First-principles data

## zinc-blende SiC, iron at the carbon position (FeC), q = +1, S = 1/2, Fe displaced into an interstitial-vacancy-like configuration, defect density 1e20 cm⁻³, without electron-phonon scattering
HSE06 (partly with r²SCAN force constants) + T-matrix and Boltzmann transport results
remark: the same calculation in r2SCAN missed its lab check on dopants that give free carriers; leaves out scattering by the defect's spin or reorientation; may not be converged in the phonon mesh; from a small supercell, whose images affect the defect strongly
κ_L (300 K, defect mass perturbation only): 286 W/m-K

## diamond cubic Si (Fd-3m), interstitial N, charge +1, no free-carrier scattering
HSE06 (partly with r²SCAN force constants) + T-matrix and Boltzmann transport results
remark: the same calculation in r2SCAN missed its lab check on dopants that give free carriers; from a small supercell, whose images affect the defect strongly
κ_L at room temperature with 1 × 10¹⁷ defects/cm³: 173 W/m-K
phononic thermal conductivity at room temperature with 1 × 10¹⁸ defects per cubic centimeter: 169 W/m-K
300 K lattice thermal conductivity at a defect density of 1E19 cm-3: 142 W/m-K
lattice contribution to the thermal conductivity at room temperature with 1 × 10²⁰ defects per cm³: 78.6 W/m-K

## α-Al2O3 (R-3c), Er on Al's site, neutral, 1e20 defects/cm³
PBEsol (partly with r²SCAN force constants) + T-matrix and Boltzmann transport results
remark: the same calculation in r2SCAN missed its lab check; may not be converged in the phonon mesh
κ_L (⊥ c, 300 K): 24.5 W/m-K
c-axis lattice thermal conductivity κ_L at room temperature: 24.8 W/m-K

## beta-Si₃N₄, phosphorus at the nitrogen position (PN), neutral phosphorus relaxed away from the 6h nitrogen position, mean over crystal directions
HSE06 (partly with r²SCAN force constants) + T-matrix and Boltzmann transport results
remark: the same calculation in r2SCAN missed its lab check; may not be converged in the phonon mesh; this method makes the pure crystal's conductivity far too high
κ_L at room temperature with 1 × 10¹⁷ defects/cm³: 204 W/m-K
phononic thermal conductivity at room temperature with 1 × 10¹⁸ defects per cubic centimeter: 201 W/m-K
300 K lattice thermal conductivity at a defect density of 1E19 cm-3: 177 W/m-K
lattice contribution to the thermal conductivity at room temperature with 1 × 10²⁰ defects per cm³: 104 W/m-K
κ_ph (T = 300 K, n_def = 1 × 10²¹ cm⁻³): 43.5 W/m-K

## AlN, hydrogen interstitial defect (Hᵢ), q = -1, without phonon-carrier scattering, orientational average
r²SCAN + T-matrix and Boltzmann transport results
remark: this method missed its lab check on dopants that give free carriers; the defect's scattering is probably a little low
κ_L at room temperature with 1 × 10¹⁷ defects/cm³: 344 W/m-K
phononic thermal conductivity at room temperature with 1 × 10¹⁸ defects per cubic centimeter: 343 W/m-K
300 K lattice thermal conductivity at a defect density of 1E19 cm-3: 333 W/m-K
lattice contribution to the thermal conductivity at room temperature with 1 × 10²⁰ defects per cm³: 267 W/m-K
κ_ph (T = 300 K, n_def = 1 × 10²¹ cm⁻³): 127 W/m-K

## wurtzite GaN (P63mc), B on N's site, charge +4, B relaxed off the site, like an interstitial beside a vacancy, no free-carrier scattering, 1e20 defects/cm³, averaged over directions
HSE06 (partly with r²SCAN force constants) + T-matrix and Boltzmann transport results
remark: the same calculation in r2SCAN missed its lab check on dopants that give free carriers; the defect's scattering is probably a little low; from a small supercell, whose images affect the defect strongly; the force constants are rough
phonon thermal conductivity at room temperature with mean free paths limited to 20 nm by boundary scattering: 11.7 W/m-K
phonon thermal conductivity at room temperature with mean free paths limited to 100 nm by boundary scattering: 18.8 W/m-K
phonon thermal conductivity at room temperature with mean free paths limited to 1000 nm by boundary scattering: 27.5 W/m-K

## MgO (Fm-3m), Sn on Mg's site, neutral
PBEsol (partly with r²SCAN force constants) + T-matrix and Boltzmann transport results
remark: the same calculation in r2SCAN missed its lab check
κ_L at room temperature with 1 × 10¹⁷ defects/cm³: 54.2 W/m-K
phononic thermal conductivity at room temperature with 1 × 10¹⁸ defects per cubic centimeter: 53.8 W/m-K
300 K lattice thermal conductivity at a defect density of 1E19 cm-3: 50.7 W/m-K
lattice contribution to the thermal conductivity at room temperature with 1 × 10²⁰ defects per cm³: 36.5 W/m-K
κ_ph (T = 300 K, n_def = 1 × 10²¹ cm⁻³): 14.6 W/m-K

## InP
PBEsol (partly with r²SCAN force constants) + Boltzmann transport (3- and 4-phonon and isotope scattering) results
remark: only informally compared with measurements
phonon thermal conductivity at room temperature with mean free paths limited to 20 nm by boundary scattering: 4.64 W/m-K
phonon thermal conductivity at room temperature with mean free paths limited to 100 nm by boundary scattering: 12.3 W/m-K
phonon thermal conductivity at room temperature with mean free paths limited to 1000 nm by boundary scattering: 30.4 W/m-K